We ran transition-state theory on HSE06-D3(BJ)//r²SCAN+rVV10 (no better than guessing on published processes) on the initial uptake of HfCl4 after the inhibitor butylphosphonic acid (100 Pa; a layer with a one-molecule gap in each cell wherever it stays) on OH-terminated amorphous MoO3 (4.1 groups/nm², a model for natively oxidized Mo) relative to OH-terminated amorphous SiO2 (4.1 groups/nm²) (p_precursor = 10 Pa) (remark: r2SCAN+rVV10 missed its lab check on sticking probabilities; first steps on ideal surfaces, not a film's selectivity; one patch of a glass that a learned potential made; the slab has a lower form; this approach missed its lab check on selectivity; uptake on SiO2 may be too high; uptake on oxidised Mo is rough) and found that its base-10 logarithm of the oxidized-Mo-to-SiO2 uptake rate ratio at 150 °C is 0.0, its base-10 logarithm of the oxidized-Mo-to-SiO2 uptake rate ratio at 250 °C is 0.0 and its base-10 logarithm of the oxidized-Mo-to-SiO2 uptake rate ratio at 350 °C is 0.0.